tetragonal iron trigallide (FeGa3) in P4_2/mnm, tetragonal, +4.5% [100]/[001] shear strain by r2SCAN -> calculated band gap 0.57 eV
monoclinic C6H16ClIN2Zn in C2/c, monoclinic, external pressure of 2 GPa by HSE06+D3(BJ) -> calculated band gap 6.05 eV
8H-zinc(II) sulfide by PBEsol -> calculated band gap 2.10 eV [experimental value: band gap = 3.83 eV (8H)]
Sc3HfAg4 in I4/mmm, I4/mmm order with 50% unlike pairs by HSE06 -> calculated band gap 0.00 eV
orthorhombic Sc2TaVO8 in Amm2, orthorhombic by DD-RSH-CAM -> calculated band gap 6.39 eV
rhombohedral Co4Al3Si in R3, rhombohedral by HSE06 -> calculated band gap 0.00 eV
MgBi2O6 in P42/mnm, +3% uniaxial strain along [110] by HSE06 -> calculated band gap 0.98 eV [experimental value: unstrained MgBi2O6 (trirutile, P42/mnm): band gap = 1.61 eV]
monoclinic ordered CdSe0.75Te0.25 in Cm, monoclinic, +1.2% (100) biaxial strain by HSE06@PBE -> calculated band gap 1.11 eV
CaSb2O4 in I4/mmm, on the lattice of CaIn2O4 by PBEsol -> calculated band gap 1.33 eV
monoclinic C30H18 in P2_1/c, monoclinic by PBE0-1/3 -> calculated band gap 4.47 eV
monoclinic TlTeS in P2_1/c, monoclinic by PBEsol -> calculated band gap 0.00 eV
Ba3SiBr2 in Immm, on the lattice of Ba3SiCl2 by WC -> calculated band gap 0.00 eV